Task: estimate the HSE06 (partly with r2SCAN force constants) + T-matrix and Boltzmann transport result for H on P's site in zinc-blende InP in F-43m (charge +2, H relaxed off the site, no free-carrier scattering, 1e20 defects/cm³) (remark: the same calculation in r2SCAN missed its lab check on dopants that give free carriers; the defect's scattering is probably a little low).
Answer: LTC at 300 K with the defect modelled solely by changes in interatomic force constants 15.8 W m⁻¹ K⁻¹

Q: What does DFT (r2SCAN) give for an In atom (bonded to 6 O at 2.14 to 2.27 Å) in amorphous InGaZnO4 (cooled at 3 K/ps) (defect-free, quenched sample 5) (remark: such values missed their lab check, which had only other elements; a learned potential made the glass)?
A: The C_Q(¹¹⁵In) is 173 MHz and the EFG asymmetry parameter η is 0.61.